Computed values

HSE06 (partly with r²SCAN force constants) + T-matrix and Boltzmann transport run on rhombohedral ZnInGaO₄ (R3m, #160), tungsten replacing indium, ordered model, charge +2, 1 unpaired electron, no free-carrier scattering, 1e20 defects/cm³, averaged over directions (remark: the same calculation in r2SCAN missed its lab check on dopants that give free carriers; leaves out scattering by the defect's spin or reorientation; the change in the bonds probably reaches beyond the atoms calculated; the real, disordered material conducts heat much less well) finished: lattice thermal conductivity at 300 K with defect scattering from the mass difference only = 22.7 W m-1 K-1
PBEsol (partly with r²SCAN force constants) + T-matrix and Boltzmann transport run on monoclinic Ga₂O₃, vanadium replacing gallium, octahedral Ga site, charge +2, no free-carrier scattering, 1e20 defects/cm³, averaged over directions (remark: the same calculation in r2SCAN missed its lab check on dopants that give free carriers; the defect's scattering is probably a little low; the change in the bonds probably reaches beyond the atoms calculated) finished: 300 K lattice thermal conductivity with phonon MFPs boundary-limited to 20 nm = 4.96 W m-1 K-1, 300 K lattice thermal conductivity with phonon MFPs boundary-limited to 100 nm = 7.57 W m-1 K-1, 300 K lattice thermal conductivity with phonon MFPs boundary-limited to 1000 nm = 11.2 W m-1 K-1
r²SCAN + T-matrix and Boltzmann transport run on 4H-SiC (P63mc), interstitial As, 4H polytype, charge +5, no free-carrier scattering, 1e20 defects/cm³, averaged over directions (remark: this method missed its lab check on dopants that give free carriers; the defect's scattering is probably a little low) finished: 300 K lattice thermal conductivity with phonon MFPs boundary-limited to 20 nm = 19.6 W m-1 K-1, 300 K lattice thermal conductivity with phonon MFPs boundary-limited to 100 nm = 37.0 W m-1 K-1, 300 K lattice thermal conductivity with phonon MFPs boundary-limited to 1000 nm = 71.1 W m-1 K-1